Calculated properties

According to DD-PBE0 on HSE06 geometries, the (Al_{Si} + Va_{O}) complex in low quartz (SiO2) (charge 0, spin 1/2, about C1 symmetry, nucleus: O with 2 Si at 1.61 to 1.63 Å, 1.61 Å from the atom with the most spin) (remark: this charge is never the stable one) has a Fermi contact hyperfine coupling a_iso of ¹⁷O of -65.7 MHz, an anisotropic part b of the ¹⁷O hyperfine interaction (A∥ = a_iso + 2b) of -5.86 MHz, a ¹⁷O quadrupolar coupling constant CQ of -5.82 MHz and an integrated spin magnetization in the atom's Voronoi volume of 0.041 electrons.